DFT results

ωB97M(2)//PBE0-D3(BJ) run on gas-phase reaction Sc(N(CH3)2)3 → Sc(CH3NCH2)(N(CH3)2) + HN(CH3)2 (remark: not checked against measurements) finished: ΔrH(298 K) = 249.1 kJ mol⁻¹
ωB97M-V//ωB97X-D3(BJ) run on protolytic ligand substitution of RhCl(CO)2(g) with CH3CH(CH3)OH(g) that produces Rh(CH3CH(CH3)O)(CO)2(g) and releases HCl(g) (remark: this method missed its lab check on transition metals' reaction enthalpies) finished: ΔrH(298 K) = 48.6 kJ mol⁻¹, ΔGr at 1 bar and 100 °C = 66.9 kJ mol⁻¹, ΔGr at 1 bar and 200 °C = 72.1 kJ mol⁻¹, ΔGr at 1 bar and 300 °C = 77.3 kJ mol⁻¹, ΔGr at 1 bar and 400 °C = 82.4 kJ mol⁻¹
optB88-vdW//PBE0-D3(BJ) run on the gas-phase reaction SiH4 → SiH3 + H (remark: not checked against measurements) finished: ΔrH(298 K) = 376.3 kJ mol⁻¹
ωB97M(2)//PBE0-D3(BJ) run on gas-phase reaction InH2(NEt2) → InH + HNEt2 (remark: not checked against measurements) finished: ΔH_rxn at 298 K = 21.8 kJ mol⁻¹
PW6B95-D3(BJ)//ωB97X-D3(BJ) run on gas-phase oxidative addition Ru(chd)(CO)2 + NH3 → RuH(NH2)(chd)(CO)2, chd: 1,3-cyclohexadiene (remark: the same calculation in ωB97M-V missed its lab check on transition metals' reaction enthalpies) finished: ΔrH(298 K) = 29.3 kJ mol⁻¹
RPBE//PBE0-D3(BJ) run on the gas-phase reaction Ru(CH2CHCH2)2(cod) → Ru(cyclo[CH2CH2CHCHCH2CHCHCH])(CH2CHCH2) + CH3CHCH2, cod: 1,5-cyclooctadiene (remark: not checked against measurements) finished: ΔrH(298 K) = 38.7 kJ mol⁻¹
ωB97M-V//PBE0-D3(BJ) run on gas-phase reaction Al(C2H5)2(EtCp) → Al(C2H5)2(CH3) + cyclo[C(CH2)CHCHCHCH] (remark: not checked against measurements) finished: ΔrH(298 K) = 164.5 kJ mol⁻¹
ωB97M(2)//PBE0-D3(BJ) run on gas-phase reaction SiCl3N(C(CH3)(NCH(CH3)2))(CH(CH3)2) → CH3CH(CH3)NC(CH3)NC(CH3)CH3 + SiHCl3 (remark: not checked against measurements) finished: ΔrH(298 K) = 168.4 kJ mol⁻¹
CCSD(T)//PBE0-D3(BJ) run on the gas-phase reaction Ta(NEt)Et3 → Ta(NEt)HEt2 + C2H4 (remark: not checked against measurements) finished: ΔH_rxn at 298 K = 116.5 kJ mol⁻¹
ωB97M-V//ωB97X-D3(BJ) run on TiCl4 + Al(C2H5)3 → Ti(C2H5)Cl3 + Al(C2H5)2Cl (gas-phase ligand exchange) (remark: not checked against measurements) finished: ΔrH(298 K) = -40.9 kJ mol⁻¹, ΔGr at 1 bar and 100 °C = -49.7 kJ mol⁻¹, ΔGr at 1 bar and 200 °C = -52.2 kJ mol⁻¹, ΔGr at 1 bar and 300 °C = -54.8 kJ mol⁻¹, ΔGr at 1 bar and 400 °C = -57.4 kJ mol⁻¹
ωB97M-V//PBE0-D3(BJ) run on the gas-phase reaction Hf(NMe2)(OMe)3 → HfH(OMe)3 + MeN=CH2 (remark: not checked against measurements) finished: ΔH_rxn at 298 K = 179.6 kJ mol⁻¹, Gibbs free energy of reaction at 298 K and 1 bar = 136 kJ mol⁻¹, Gibbs free energy of reaction at 500 K and 1 bar = 103 kJ mol⁻¹, Gibbs free energy of reaction at 700 K and 1 bar = 70 kJ mol⁻¹
PW6B95-D3(BJ)//ωB97X-D3(BJ) run on ZrCl4 + Al(CH3)3 → Zr(CH3)Cl3 + Al(CH3)2Cl (gas-phase ligand exchange) (remark: not checked against measurements) finished: ΔrH(298 K) = 13.9 kJ mol⁻¹
ωB97M(2)//PBE0-D3(BJ) run on gas-phase reaction Cu(hfac)2 + H2O → Cu(OH)(hfac) + Hhfac, hfac: hexafluoroacetylacetonato (remark: not checked against measurements) finished: ΔH_rxn at 298 K = 122.1 kJ mol⁻¹
r2SCAN-D4//PBE0-D3(BJ) run on gas-phase reaction SnH3(nPr) → SnH2 + C3H8 (remark: not checked against measurements) finished: ΔH_rxn at 298 K = 59.5 kJ mol⁻¹
PBE0-D3(BJ)//ωB97X-D3(BJ) run on the gas-phase reaction Si(OCH3)3(CH2CH2CH3) + Si(OH)3(Si(OH)3) → Si(OCH3)2(Si(OH)3)(CH2CH2CH3) + Si(OH)3(OCH3), second reactant: a molecular model of an oxygen vacancy, which is an Si-Si bond; surface modeled: silica (remark: not checked against measurements) finished: ΔrH(298 K) = -2.2 kJ mol⁻¹
r2SCAN-D4//PBE0-D3(BJ) run on gas-phase reaction Te(nPr)2 → TeH(nPr) + propene (remark: not checked against measurements) finished: ΔH_rxn at 298 K = 88.7 kJ mol⁻¹
CCSD(T)//PBE0-D3(BJ) run on gas-phase reaction Ir(C2H4)2Cp → Ir(C2H4)2 + Cp (remark: not checked against measurements) finished: ΔrH(298 K) = 371.3 kJ mol⁻¹
r2SCAN-D4//PBE0-D3(BJ) run on gas-phase reaction Al(CH3CH(CH2)CH3)F2 → AlHF2 + CH3C(CH2)CH3 (remark: not checked against measurements) finished: ΔrH(298 K) = 114.6 kJ mol⁻¹
CCSD(T)//PBE0-D3(BJ) run on gas-phase reaction TiCl3(StBu) → TiCl3(SH) + Me2C=CH2 (remark: not checked against measurements) finished: ΔH_rxn at 298 K = 88.0 kJ mol⁻¹
PBE0-D3(BJ) run on gas-phase reaction SiMe2(NMe2)2 + HF → SiMe2F(NMe2) + HNMe2 (remark: not checked against measurements) finished: ΔH_rxn at 298 K = -87.6 kJ mol⁻¹, ΔS_rxn at 298 K and 1 bar = 34 J/(mol K)
ωB97M-V//PBE0-D3(BJ) run on gas-phase reaction CHCNH2 → CHCNH + H finished: ΔrH(298 K) = 358.5 kJ mol⁻¹
PW6B95-D3(BJ)//ωB97X-D3(BJ) run on gas-phase reaction Ru(chd)(CO)2 + cyclo[NHSiH2NHSiH2] → RuH(cyclo[NSiH2NHSiH2])(chd)(CO)2, second reactant: a molecular model of a silazane ring of two Si; surface modeled: silicon nitride; chd: 1,3-cyclohexadiene (remark: not checked against measurements; the pair has a much lower bound form, so the molecule may stay on the site instead; a structure keeps a stray imaginary mode; the path may end in a higher isomer of the product) finished: ΔrH(298 K) = 28.7 kJ mol⁻¹
CCSD(T)//ωB97X-D3(BJ) run on insertion AlF3(g) + SiH2(g) → Al(SiH2F)F2(g) finished: ΔrH(298 K) = -168.1 kJ mol⁻¹
PW6B95-D3(BJ)//ωB97X-D3(BJ) run on gas-phase reaction HfCpCl3 + SiH3NHSiH3 → Hf(N(SiH3)2)CpCl2 + HCl, second reactant: a molecular model of an imide bridge; surface modeled: silicon nitride (remark: not checked against measurements) finished: ΔrH(298 K) = 62.1 kJ mol⁻¹
RPBE//PBE0-D3(BJ) run on gas-phase reaction Zn(N(CH3)2)(C2H5) → Zn(N(CH3)2) + C2H5 (remark: not checked against measurements) finished: ΔrH(298 K) = 242.7 kJ mol⁻¹
rev-vdW-DF2//PBE0-D3(BJ) run on gas-phase reaction Zn(C2H5)Br → ZnBr + C2H5 (remark: not checked against measurements) finished: ΔrH(298 K) = 268.9 kJ mol⁻¹
r2SCAN-D4//ωB97X-D3(BJ) run on gas-phase silylation Ni(acac)2 + SiH4 → Ni(SiH3)(acac) + Hacac, Hacac: acetylacetone (enol), acac: acetylacetonate (remark: not checked against measurements; a ground state's spin is unsure) finished: ΔrH(298 K) = 141.1 kJ mol⁻¹
r2SCAN-D4//ωB97X-D3(BJ) run on vapor-phase reaction between the acetylacetonato complex Rh(acac) and H2O yielding RhH(acac)(OH), acac: acetylacetonate (remark: the same calculation in ωB97M-V missed its lab check on transition metals' reaction enthalpies; a ground state's spin is unsure) finished: ΔrH(298 K) = -118.5 kJ mol⁻¹
ωB97M-V//ωB97X-D3(BJ) run on gas-phase abstraction Cu(iPr-amd) + CH3 → Cu(CH3CH(CH2)NC(CH3)NCH(CH3)CH3) + CH4, iPr-amd: N,N'-diisopropylacetamidinate (remark: this method missed its lab check on transition metals' reaction enthalpies) finished: ΔrH(298 K) = -40.9 kJ mol⁻¹, ΔGr at 1 bar and 100 °C = -33.6 kJ mol⁻¹, ΔGr at 1 bar and 200 °C = -31.5 kJ mol⁻¹, ΔGr at 1 bar and 300 °C = -29.4 kJ mol⁻¹, ΔGr at 1 bar and 400 °C = -27.3 kJ mol⁻¹
r2SCAN-D4//ωB97X-D3(BJ) run on gas-phase reaction HF + Si(OCH3)(OSiH3)3 → CH3OH + SiF(OSiH3)3, second reactant: a molecular model of a methoxy group; surface modeled: silica (remark: not checked against measurements) finished: ΔrH(298 K) = -35.9 kJ mol⁻¹
r2SCAN+rVV10//PBE0-D3(BJ) run on the gas-phase reaction Al(CH2CHCH2)(CH3)2 → Al(CH2CHCH2)(CH3) + CH3 (remark: not checked against measurements) finished: ΔrH(298 K) = 299.1 kJ mol⁻¹
RPBE//PBE0-D3(BJ) run on the gas-phase reaction CH3CHCO → CH3CH + CO (remark: not checked against measurements) finished: ΔrH(298 K) = 311.2 kJ mol⁻¹